Computed values

Task: estimate the r2SCAN + one-dimensional multiphonon theory with HSE06 coupling result for C in an interstitial position (Cᵢ) in monoclinic zirconium dioxide (spin-polarized, total moment 1 μB at charge state +1 and 0 μB at charge state 0) (remark: one charge is never the lowest (negative U); the host also self-traps holes; such values missed their lab check badly, and real capture can be far faster).
Answer: direct non-radiative multiphonon capture cross-section for holes at 300 K, defect initially in charge state 0 1.1e-19 cm²

Task: estimate the HSE06 + one-dimensional multiphonon theory result for the P-vacancy pair (P(Si)–V(C)) in 4H-silicon carbide (C k site and Si k site, total magnetization 0 μB at defect charge +1 and 1 μB at 0, relaxed to a metastable local minimum at charge +1) (remark: the carrier changes its orbital on the way; from an extrapolated curve; other routes probably dominate; such values missed their lab check badly, and real capture can be far faster).
Answer: direct non-radiative multiphonon capture cross-section for electrons at 300 K, defect initially in charge state +1 4.7e-17 cm², direct non-radiative multiphonon capture cross-section for electrons at 150 K, defect initially in charge state +1 5.4e-17 cm², direct non-radiative multiphonon capture cross-section for electrons at 450 K, defect initially in charge state +1 5.2e-17 cm², Cn (300 K, direct multiphonon capture, defect charge q = +1 before capture) 9.2e-10 cm³/s and local Arrhenius activation energy of the electron-capture cross-section σn at about 300 K, trap charge +1 before capture 0.00 eV

Task: estimate the r2SCAN + one-dimensional multiphonon theory with HSE06 coupling result for the C-S pair (C(Si)–S(Si)) in diamond cubic silicon [Fd-3m, cubic] (spin-polarized, total moment 1 μB at charge state +1 and 0 μB at charge state 0) (remark: other routes probably dominate; such values missed their lab check badly, and real capture can be far faster).
Answer: direct non-radiative multiphonon capture cross-section for electrons at 300 K, defect initially in charge state +1 7.5e-20 cm²

Task: estimate the HSE06 + one-dimensional multiphonon theory result for the S-H pair (S(O)–Hᵢ) in monoclinic hafnia (O site type: 3 × Hf at mean 2.08 Å, spin polarization 1 μB at q = 0 and 0 μB at q = -1) (remark: one charge is never the lowest (negative U); depends on where the coupling is taken; such values missed their lab check badly, and real capture can be far faster).
Answer: direct non-radiative multiphonon capture cross-section for electrons at 300 K, defect initially in charge state 0 4.1e-16 cm², direct non-radiative multiphonon capture cross-section for electrons at 150 K, defect initially in charge state 0 1.4e-16 cm², direct non-radiative multiphonon capture cross-section for electrons at 450 K, defect initially in charge state 0 8.6e-16 cm², Cn (300 K, direct multiphonon capture, defect charge q = 0 before capture) 3.8e-09 cm³/s and local Arrhenius activation energy of the electron-capture cross-section σn at about 300 K, trap charge 0 before capture 0.05 eV

Q: What does r2SCAN + one-dimensional multiphonon theory with HSE06 coupling give for the F-S pair (F(N)–S(N)) in wurtzite gallium(III) nitride (spin-polarized, total moment 1 μB at charge state +2 and 0 μB at charge state +1) (remark: one charge is never the lowest (negative U); the pair isn't bound at some charges; near or past the s-wave limit, so it only shows fast capture; such values missed their lab check badly, and real capture can be far faster)?
A: The direct non-radiative multiphonon capture cross-section for electrons at 300 K, defect initially in charge state +2 is 1e-12 cm².